Compound	Symmetry	Method	Enthalpy of mixing ΔH$_{mix}$ from the Pm end members Hg$_4$Zn$_2$Se$_3$Te$_3$ and Hg$_4$Zn$_2$S$_3$Te$_3$ [meV atom⁻¹]
monoclinic Zn$_2$Hg$_4$Se$_2$STe$_3$	Pm, no. 6	DFT (PBEsol)	-0.253